First-principles data

| Formula | Symmetry | Case | Functional | Result |
|---|---|---|---|---|
| FeY6Te2 | P-62m | substitutional Cl impurity at the Te site (ClTe), 1/6 substitution | SCAN+rVV10 | density of states within about 0.4 eV of the Fermi level 0.890 states/eV per atom; spin polarisation near the Fermi level 5.84 %; net spin moment of the cell 4.612 μB; largest spin moment on one atom 2.519 μB |
| In3Cu8Mg | Cm | substitutional Ge impurity at the In site (GeIn) (next to 12 Cu, 1 In and 3 Mg), 1/9 substitution | HSE06 hybrid DFT | density of states within about 0.4 eV of the Fermi level 0.275 states/eV per atom |
| NbNi2Cu | Pmmn | - | r2SCAN meta-GGA | density of states within about 0.4 eV of the Fermi level 0.599 states/eV per atom |
| Pt2IrZr | P4/mmm | substitutional Na impurity at the Zr site (NaZr), 1/8 substitution | SG4 | density of states within about 0.4 eV of the Fermi level 0.606 states/eV per atom |